DFT results

Calculations on the monoclinic ZrTa₈Nb₂ (001) surface (C2/m) (21.4 Å film) with r2SCAN+D3(BJ)+SOC yield a mean density of states in a window of roughly ±0.2 eV centred on EF of 1.284 states/eV per atom.
With PBEsol, we obtain for Ta4NbMo (Amm2) a mean density of states in a window of roughly ±0.4 eV centred on EF of 1.149 states/eV per atom and an energy of mixing ΔE_mix (reference states: Nb₅Mo and Ta₅Mo, both in space group Cmmm) of -8.831 meV atom⁻¹.
Calculations on neutral interstitial copper (Cuᵢ) in monoclinic Cd₅ZnSeTe₅ (Cm) (36-atom cell) with r²SCAN yield a greatest distance moved by any host atom of 0.153 Å.
Calculations on a neutral Pd vacancy (8-fold site) in HfTi3Pd2 (P4mm) (24-atom cell) with r2SCAN+rVV10 yield a mean density of states in a window of roughly ±0.4 eV centred on EF of 0.785 states/eV per atom.
With PBEsol, we obtain for a (110) film of RuPtP (about 8 Å thick, with Ni for the outermost Pt) an average nearest-neighbor distance of 2.298 Å, a z_max − z_min of the atomic positions of 5.715 Å and a distance from a substituted site to the nearest host atom in the film of 2.229 Å.
Calculations on monoclinic Al₆N₄AsP (Cm) with TM yield a cell volume per atom of 13.1 Å³/atom.
With r2SCAN+D3(BJ)-ATM, we obtain for the orthorhombic ordered Mg₀.₅Zn₀.₅S (001) surface (Pnma) (6.9 Å film) an ionisation energy of 6.45 eV.
Calculations on monoclinic BaSrAg₂Au₂Sn₂Se₈ (P2) with HSE06 yield a density of 6.096 g/cc, an average nearest-neighbor distance of 2.596 Å, a lattice parameter along the a axis of 7.013 Å, a b of 8.251 Å, a cell parameter along the c axis of 8.038 Å and a β angle of the conventional unit cell of 93.69 degrees.
Calculations on the tetragonal WPt₄ (110) surface (I4/m) (13.2 Å film) with PBEsol yield a surface energy per unit area of 2.59 J/m2.
With r2SCAN+D3(BJ), we obtain for a neutral F vacancy (site 5 of 6) in BaRh2F12 (P-1) (30-atom cell) an average outward relaxation of the first-neighbor shell around the defect of 0.104 Å and a greatest distance moved by any host atom of 0.351 Å.
Calculations on monoclinic Pt₄Bi₃SbSe₄ (Cm) with BEEF-vdW (remark: doubtful: the average over energy may be far from the value at the Fermi level itself, and can even change the other way) yield a mean density of states in a window of roughly ±0.4 eV centred on EF of 0.439 states/eV per atom.
Calculations on the (100) surface of Nb2PdSi2 (P4/mbm) (12.8 Å film) with PBEsol yield a workfunction of 3.89 eV.
With LDA, we obtain for the cubic Ti₃Te (111) surface (Pm-3m) (11.8 Å film) (remark: doubtful: it includes the strain energy of another functional's geometry) a surface energy per unit area of 1.49 J/m2.
Calculations on monoclinic Ca₂Rh₂Sb (C2/c) with PET-OMat-S (machine-learned potential) (remark: without LO-TO splitting) yield a highest phonon wavenumber at q = 0 (without LO–TO splitting) of 211 cm⁻¹.
Calculations on a bromine atom occupying a selenium lattice site (Br_Se) in a sheet of Pd₂Te₂SeS (1 in 4) with r²SCAN (remark: doubtful: it includes the strain energy of another functional's geometry) yield a substitutional energy of -0.05 eV.
With PBEsol, we obtain for the monoclinic NiCr₂S₄ (001) surface (C2/m) (5.1 Å film) a surface energy per unit area of 1.21 J/m2.
With PBEsol, we obtain for a (110) film of VCoAs (about 8 Å thick (on the ordered crystal's own axes), with Ru for the outermost Co) a net spin moment of 0.11 μ_B/atom.
With BEEF-vdW, we obtain for a lanthanum atom occupying a strontium lattice site (La_Sr) in trigonal SrCaGe (P31m) (1 in 9) (remark: doubtful: it includes the strain energy of another functional's geometry) a substitutional energy of 0.17 eV.
With r2SCAN+rVV10, we obtain for a niobium atom occupying a tin lattice site (Nb_Sn) (site 2 of 3) in monoclinic HfSn₃S₈ (Pm) (1 in 6) (remark: doubtful) a total spin magnetic moment of the cell of 0.333 μ_B and a maximum local spin moment of 0.195 μ_B.
With HSE06, we obtain for a tin atom occupying an indium lattice site (Sn_In) (site 3 of 3) in monoclinic In₃AlP₂Sb₂ (Pm) (1 in 12) (remark: doubtful: it includes the strain energy of another functional's geometry) a substitutional energy of 1.30 eV.
With r²SCAN, we obtain for the tetragonal IrRhGe₄ (110) surface (I4₁/amd) (8.3 Å film) an average nearest-neighbor distance of 2.501 Å, a z_max − z_min of the slab's atomic positions of 6.303 Å and a shortest interatomic distance d_min of 2.479 Å.
Calculations on the (100) surface of W2Mo8Cr (C2/m) (22.9 Å film) with PBEsol yield a mean density of states in a window of roughly ±0.2 eV centred on EF of 0.714 states/eV per atom.
With PBEsol, we obtain for tetragonal BaSrAg₂Sn₁₂ (I4/mmm) a mean density of states in a window of roughly ±0.4 eV centred on EF of 0.426 states/eV per atom and an energy of mixing ΔE_mix (reference states: BaAgSn₆ and SrAgSn₆, both in space group P4/mmm) of 0.306 meV atom⁻¹.
Calculations on tetragonal Mn₃CoNi₄Al₈ (I4/mmm) with r²SCAN (remark: doubtful) yield a compression modulus of 119 GPa.